First-principles data

We ran r2SCAN meta-GGA on tetragonal Zr4RhBi2 in I4/mcm and found that its 4d orbital population per Zr atom (occupied states) is 3.0, its occupied Zr 4d band centre relative to EF is -1.83 eV, its 4d orbital population per Rh atom (occupied states) is 8.1, its occupied Rh 4d band centre relative to EF is -3.32 eV, its 6s orbital population per Bi atom (occupied states) is 1.7 and its occupied Bi 6s band centre relative to EF is -11.20 eV. When senarmontite (Sb2O3) is calculated with r2SCAN+rVV10, the 5s orbital population per Sb atom (occupied states) is 1.5, the VBM-referenced center of mass of the occupied Sb 5s partial DOS is -5.56 eV, the 5p orbital population per Sb atom (occupied states) is 1.6, the VBM-referenced center of mass of the occupied Sb 5p partial DOS is -2.91 eV, the 2p orbital population per O atom (occupied states) is 5.0 and the VBM-referenced center of mass of the occupied O 2p partial DOS is -2.59 eV. When hexagonal MgCuIn in P-62m is calculated with r2SCAN meta-GGA, the 3d orbital population per Cu atom (occupied states) is 9.8, the occupied Cu 3d band centre relative to EF is -3.30 eV, the 5s orbital population per In atom (occupied states) is 1.4, the occupied In 5s band centre relative to EF is -5.80 eV, the 5p orbital population per In atom (occupied states) is 3.0 and the occupied In 5p band centre relative to EF is -3.17 eV. We ran r2SCAN meta-GGA on rutile PtO2 in P42/mnm and found that its 5d orbital population per Pt atom (occupied states) is 7.6, its occupied Pt 5d band centre relative to EF is -4.71 eV, its 2p orbital population per O atom (occupied states) is 4.9 and its occupied O 2p band centre relative to EF is -4.94 eV. We ran r2SCAN meta-GGA on ScRhAgIn in F-43m and found that its 5s orbital population per In atom (occupied states) is 1.2, its occupied In 5s band centre relative to EF is -6.46 eV, its 5p orbital population per In atom (occupied states) is 2.6 and its occupied In 5p band centre relative to EF is -2.99 eV. When hexagonal Ni5CuGe3 in P6_3/mcm is calculated with r2SCAN meta-GGA, the 4p orbital population per Ge atom (occupied states) is 3.2 and the occupied Ge 4p band centre relative to EF is -4.74 eV. We ran r2SCAN meta-GGA on YRh4Ga2Al in R-3m and found that its 4p orbital population per Ga atom (occupied states) is 2.1, its occupied Ga 4p band centre relative to EF is -3.84 eV, its 3p orbital population per Al atom (occupied states) is 2.0 and its occupied Al 3p band centre relative to EF is -4.42 eV. We ran r2SCAN+rVV10 on Sb3AsTe6 in P21/m and found that its 4p orbital population per As atom (occupied states) is 3.1, its VBM-referenced center of mass of the occupied As 4p partial DOS is -4.00 eV, its 5s orbital population per Te atom (occupied states) is 1.9, its VBM-referenced center of mass of the occupied Te 5s partial DOS is -11.12 eV, its 5p orbital population per Te atom (occupied states) is 4.2 and its VBM-referenced center of mass of the occupied Te 5p partial DOS is -2.66 eV. We ran r2SCAN meta-GGA on monoclinic La3PtGa3 in C2/m and found that its 5d orbital population per La atom (occupied states) is 2.1, its occupied La 5d band centre relative to EF is -1.82 eV, its 4f orbital population per La atom (occupied states) is 0.1, its occupied La 4f band centre relative to EF is -1.32 eV, its 5d orbital population per Pt atom (occupied states) is 8.9 and its occupied Pt 5d band centre relative to EF is -3.43 eV. We ran r2SCAN meta-GGA on tetragonal CrMnFeGa in I-4m2 and found that its 4s orbital population per Ga atom (occupied states) is 1.3, its occupied Ga 4s band centre relative to EF is -7.48 eV, its 4p orbital population per Ga atom (occupied states) is 2.8 and its occupied Ga 4p band centre relative to EF is -3.56 eV. When monoclinic La3Ti3O8Se2 in P2_1/m is calculated with r2SCAN+U, the 2p orbital population per O atom (occupied states) is 4.8, the VBM-referenced center of mass of the occupied O 2p partial DOS is -4.79 eV, the 4p orbital population per Se atom (occupied states) is 4.7 and the VBM-referenced center of mass of the occupied Se 4p partial DOS is -2.25 eV. We ran r2SCAN meta-GGA on orthorhombic PrZn2 in Imma and found that its 5d orbital population per Pr atom (occupied states) is 2.9, its occupied Pr 5d band centre relative to EF is -1.72 eV, its 3d orbital population per Zn atom (occupied states) is 9.9 and its occupied Zn 3d band centre relative to EF is -7.20 eV.